Compound & Space group & Method & Energy to give off solid S by the RPA [eV per S atom] \\
\hline
Li2TeS3 & P21/c, #14 & the RPA on a reaction (on r2SCAN's orbitals) & 0.15 \\
AgAlS2 & P3m1, #156 & the RPA on a reaction (on r2SCAN's orbitals) & 0.54 \\
RbKS & Pnma, #62 & the RPA on a reaction (on r2SCAN's orbitals) & 3.76 \\
CuHg2AlS4 & I-42m, #121 & the RPA on a reaction (on r2SCAN's orbitals) & 0.31 \\